Simulation summary

SnCl₂ (P2₁/c) | r2SCAN+rVV10 | lattice energy (E_latt): 142.5 kJ mol⁻¹ | lattice energy without the van der Waals correction: 87.7 kJ mol⁻¹
PbSe (I4₁/amd) | HSE06 with spin-orbit coupling | HSE06 direct–fundamental gap difference including SOC: 0.00 eV | SOC-induced band gap narrowing (HSE06): 0.31 eV
MgIr (Pm3̄m) | r2SCAN | density: 12.19 g/cm3 | energy of cohesion: 4.71 eV per atom | density of states at the Fermi level: 0.747 per eV per atom
LiRh₂Al (Fm3̄m) | PBEsol | average volume per atom: 13 A^3/atom
Cs₄BeSeF₄ (P3m1) | r2SCAN | heat of formation: -2.7 eV per atom
Fe3O4 (Imma), double counting: fixed, kelvin: 600 | PBEsol+DMFT at 600 K with a fixed double counting, paramagnetic | largest long-lived local moment of the paramagnet along a single axis from dynamical mean-field theory: 4.0 μ_B | largest single-axis instantaneous local moment from dynamical mean-field theory: 4.09 μ_B
IrAsP (P2₁/c), gap: HSE06, wavelength: 589, thickness: 500 | r2SCAN with independent particles and HSE06's gap, where absorption reaches 1 per μm (remark: by direct transitions alone, 0.50 eV above the indirect gap) | photon energy at α = 1 × 10⁴ cm⁻¹: 1.83 eV
LuCoC2 (Amm2) | PBE | density: 9.33 g/cm3 | energy above the convex hull of competing phases: -69 meV atom⁻¹ | energy of cohesion: 6.55 eV per atom | density of states at the Fermi level: 0.42 per eV per atom
KLu3Au2O6 (R-3m) | PBE | heat of formation: -2.4 eV per atom
Mg₂Pd₃Zn₂Pb (P6₃/mmc), spin-paired calculation | r2SCAN | incompressibility: 74 GPa
TiSn₂O₄ (P2₁/c) | r2SCAN | heat of formation: -2.2 eV per atom
BiF₅ (C222₁) | r2SCAN+D4 | heat of formation: -2.0 eV per atom
AmB6 (Pm-3m) | PBE | average volume per atom: 10 A^3/atom
ThCoNi₄ (P6̄m2) | r2SCAN | density: 10.58 g/cm3 | energy of cohesion: 5.14 eV per atom | density of states at the Fermi level: 0.999 per eV per atom
LiNi(SeO4)2 (P-1) | r2SCAN | average volume per atom: 12 A^3/atom
Co₂FeSe₄ (C2/m) | r2SCAN | net spin moment: 0.0 Bohr magnetons per atom